Calculated properties

formula; space group; functional; mean distance d_avg of the 15 nearest atoms from the Nb site [Å]
monoclinic TiNbCo₂Si₂; P2₁/m; DFT-PBE; 2.862